Computed values

| Crystal | Space group | Functional | Optical dielectric constant (real part, 633 nm) | Imaginary relative permittivity (2nk) at 633 nm |
|---|---|---|---|---|
| Ni2CuZn5 | I4/mmm | r²SCAN | -0.52 | 8.2 |
| tetragonal calcium cobalt silicide CaCoSi3 | I4mm, no. 107 | r²SCAN | -0.50 | 19 |
| hexagonal Zr3NiPdAuZn3 | P-6, no. 174 | r²SCAN | -0.86 | 31 |
| cubic europium indium oxide Eu3InO | Pm-3m, no. 221 | r2SCAN+rVV10 | 4.6 | 13 |
| tetragonal HfPd2Bi intermetallic | P4/mmm, no. 123 | r²SCAN | 1.2 | 23 |
| orthorhombic Ca2Ni3 intermetallic | Immm, no. 71 | r²SCAN | -1.2 | 16 |
| hexagonal MoRhIr6 intermetallic | P-6m2, no. 187 | r²SCAN | -2.9 | 37 |
| ThSb | Fm-3m | r2SCAN+rVV10 | 6.2 | 4.6 |
| monoclinic SrAlSn3 intermetallic | C2/m, no. 12 | r²SCAN | -4.2 | 23 |
| hexagonal Y3Mg3Rh2Cu intermetallic | P-62m, no. 189 | r²SCAN | -4.8 | 20 |
| La2Mg4NiPd | Amm2 | r²SCAN | -8.3 | 24 |
| orthorhombic SrRuAl4 intermetallic | Pmma, no. 51 | r²SCAN | 8.2 | 17 |
| tetragonal lanthanum scandium palladium silicide LaScPd5Si2 | P4/mmm, no. 123 | r²SCAN | -1.8 | 27 |
| tetragonal BaPt2Ga2 intermetallic | P4/nmm, no. 129 | r²SCAN | -10 | 15 |
| hexagonal LaAgSn intermetallic | P63mc, no. 186 | r²SCAN | 0.15 | 22 |
| monoclinic Ba5P5I3 | C2/m, no. 12 | r2SCAN+rVV10 | 7.0 | 1.6 |